According to HSE06 + spin-orbit coupling, holes in AgMgInF6 in P42nm, No. 102 has a Seebeck coefficient at 900 K and a carrier concentration of 1e+18 cm⁻³ of 838 uV/K, a Seebeck coefficient at 900 K and a carrier concentration of 1e+19 cm⁻³ of 640 uV/K, a Seebeck coefficient at 900 K and a carrier concentration of 1e+20 cm⁻³ of 441 uV/K and a Seebeck coefficient at 900 K and a carrier concentration of 1e+21 cm⁻³ of 238 uV/K.

At the r2SCAN + spin-orbit coupling level, electrons in HfTi2Pd4As4 in Pm, No. 6 (remark: The undoped crystal's own electrons and holes change the coefficient by 10 μV/K or more up to 10²¹ per cm³ at 300 K, up to 10²¹ at 600 K and up to 10²¹ at 900 K, and the second set's often at heavier doping and lower temperature too. Those values, of which some even have their sign reversed, hang on the overlap, and on giving electrons and holes the same relaxation time. r2SCAN can close a real gap. HSE06 gives these bands no gap) shows a Seebeck coefficient at 900 K and a carrier concentration of 1e+18 cm⁻³ of 27 uV/K, a Seebeck coefficient at 900 K and a carrier concentration of 1e+19 cm⁻³ of 27 uV/K, a Seebeck coefficient at 900 K and a carrier concentration of 1e+20 cm⁻³ of 22 uV/K and a Seebeck coefficient at 900 K and a carrier concentration of 1e+21 cm⁻³ of -13 uV/K.